Calculated properties

[HSE06 with spin-orbit coupling where it matters, over all directions] ordered Mg0.25Cd0.75O (space group P-43m): electron effective mass = 0.25 m_0
[r²SCAN+U] manganese difluoride (space group Pbcn): formation energy from the elements = -2.95 eV/atom [experimental value: MnF2 (P42/mnm): formation enthalpy = -189 kcal/mol (single crystal, 298 K)]
[DFT-r2SCAN] UFe4Al8 (space group I4/mmm): shear modulus = 86 GPa, modulus of elasticity = 208 GPa
[the study of a defect (r²SCAN+rVV10, against HSE06's band edges)] Cu2Ga2Te3S (space group C2), Mo on Cu's site: mid-gap defect formation energy in the most favourable chemical-potential limit = 3.51 eV
[DFT-r2SCAN] BaLa2MnO5 (space group P4/mbm): largest atom-resolved magnetic moment = 2.51 μB, magnetisation μ0M = 0.25 T
[DFT-r2SCAN] Rb2LiYF6 (space group Fm-3m): B0 = 44 GPa
[r²SCAN+rVV10] Ti3Hg3O (space group Fd-3m): largest atom-resolved magnetic moment = 0.64 μB, magnetisation μ0M = 0.00 T, absolute value of the spin polarization at EF = 0.00 %, lowest energy among non-FM spin configurations, referenced to FM = -13 meV per magnetic atom
[DFT-r2SCAN] CaPt2Ge2 (space group P4/nmm), (100) slab: surface energy σ = 0.85 J/m2
[DFT-r2SCAN] Mg4In (space group I4/m), (121) slab: adsorption energy of the undissociated NH3 molecule with the r²SCAN meta-GGA = -0.65 eV
[DFT-r2SCAN] La2Ru (space group Pnma): B0 = 47 GPa
[DFT-HSE06] GaOF (space group Pnma): theoretical energy gap = 5.00 eV
[DFT-HSE06] ordered Cd0.5Zn0.5Te (space group I-42d): theoretical min. direct gap = 1.88 eV
[DFT-r2SCAN] Sc4Te4Se (space group I4/m): B0 = 55 GPa
[HSE06, as a correction to r²SCAN+rVV10] PdHfF6 (space group R-3), (01-12) slab: ionization energy (HSE06) = 9.55 eV, HSE06 electron affinity of the most stable surface = 5.15 eV
[DFT-r2SCAN] TlAg23S8F8 (space group P1): formation energy from the elements = -0.58 eV/atom
[DFT-r2SCAN] ZrPd6Bi (space group P4/mmm): shear modulus = 57 GPa, modulus of elasticity = 152 GPa
[r²SCAN+rVV10] sodium gallate (space group R-3m), (10-14) slab: valence band maximum below the vacuum level = 5.46 eV
[DFT-r2SCAN] CaBe2Ge2-type ThNi2P2: formation energy from the elements = -1.07 eV/atom
[r²SCAN+U] ScV2O6 (space group P1): theoretical energy gap = 0.93 eV
[DFT-r2SCAN] CoIr4 (space group I4/m), (310) surface: surface energy σ = 3.09 J/m2
[DFT-r2SCAN] Sb3AsTe6 (space group P21/m), (10-3) slab (remark: may be polar): surface energy σ = 0.09 J/m2
[the study of a defect (r²SCAN, against HSE06's band edges)] stannite-type copper zinc tin sulfide, Co in an interstitial position: mid-gap defect formation energy in the most favourable chemical-potential limit = 1.93 eV, interstitial formation energy at mid-gap (elemental reference) = 1.68 eV
[r²SCAN+rVV10] Pb2Y2O7 (space group Fd-3m), (211) surface, atoms: as cut: ionization energy (IE) calculated with a semilocal XC functional = 5.59 eV, electron affinity χ from a semilocal functional = 4.07 eV
[DFT-r2SCAN] BaAg5In (space group I-4m2), (110) surface: surface energy σ = 0.68 J/m2